DFT results

compound; symmetry; case; method; mean nearest-neighbour distance [Å]; extent of the slab's atomic coordinates along the surface normal [Å]; shortest interatomic distance [Å]
LuZrAu4; C2/m; (1 0 0)-oriented surface, film thickness 13.3 Å; GGA-PBE; 2.924; 11.87; 2.863